DFT results

Compound, Symmetry, System, Functional, Result
BaSiP₂O₈, C2/m, "substitutional Ga on the Si site, on 1 of 4 sublattice sites", r2SCAN, "unit-cell edge length a 7.984 Å; length of lattice vector b 5.017 Å; c-axis lattice parameter 7.698 Å; ⟨dNN⟩ (dopant site, 6-fold coordination) 1.932 Å; relative change in mean atomic volume 2.428 %"
ZrScSi, P4/nmm, "neutral vacant Sc site, 24-atom simulation cell", HSE06, "near-Fermi-level density of states (DOS, window half-width ≈ 0.4 eV) 0.548 states/eV per atom"